Calculated properties

Formula, Case, Theory, Greatest force pulling the TiH back [eV/Å], Rise of the TiH at the greatest force [Å], Angle of its flight from the normal (as the TiH comes clear) [degrees], Kinetic energy of its lateral motion (as the TiH comes clear) [eV], Kinetic energy of its rotation and vibration (as the TiH comes clear) [eV], Kinetic energy of the slab (as the TiH comes clear) [eV]
initially clean TiN(100) with 1.4 H atoms added per nm², "recoil ejection of TiH from the surface, individual trajectory after a 8.95 eV surface-normal kick toward the vacuum on TiH as a whole, linked to the slab by 5 Ti–N bonds, its Ti located 1.75 Å below the uppermost atom, 0.71 nm² cell at 0 K", r2SCAN molecular dynamics, 4.80, 1.41, 9, 0.01, 0.01, 0.63